Computed values

Calculations on gaseous AlH3(py)⁺ (doublet, cation of: trihydrido(pyridine)aluminium) with ωB97X-D3(BJ) yield a largest ∠H–Al–N of 114 degrees.